DFT results

When K5NpF9 [Cmc21] is calculated with r2SCAN+U, the depth of the other spin channel's band edge below the valence band maximum is 1.69 eV and the energy of the other spin channel's band edge above the conduction band minimum is 0.72 eV.
We ran r2SCAN+U on LaMnFeO5 [Pbam] and found that its depth of the other spin channel's band edge below the valence band maximum is 0.66 eV and its energy of the other spin channel's band edge above the conduction band minimum is 0.69 eV.
We ran r2SCAN+U on CuCoCrO4 [P4122] and found that its depth of the other spin channel's band edge below the valence band maximum is 0.72 eV and its energy of the other spin channel's band edge above the conduction band minimum is 1.66 eV.
We ran r2SCAN+U on BaBe2MnCl8 [R-3] and found that its depth of the other spin channel's band edge below the valence band maximum is 0.46 eV and its energy of the other spin channel's band edge above the conduction band minimum is 0.40 eV.
We ran r2SCAN+U+rVV10 on K3VCl7 [Cm] and found that its depth of the other spin channel's band edge below the valence band maximum is 0.17 eV and its energy of the other spin channel's band edge above the conduction band minimum is 0.87 eV.
When C8H14CuN4O6 [P21] is calculated with r2SCAN+rVV10, the depth of the other spin channel's band edge below the valence band maximum is 0.43 eV and the energy of the other spin channel's band edge above the conduction band minimum is 2.10 eV.
We ran r2SCAN+U+rVV10 on K5MnCl8 [Cmmm] and found that its depth of the other spin channel's band edge below the valence band maximum is 0.61 eV and its energy of the other spin channel's band edge above the conduction band minimum is 2.65 eV.
We ran r2SCAN+rVV10 on Ra2US6 [P42/nmc] and found that its depth of the other spin channel's band edge below the valence band maximum is 0.95 eV and its energy of the other spin channel's band edge above the conduction band minimum is 0.26 eV.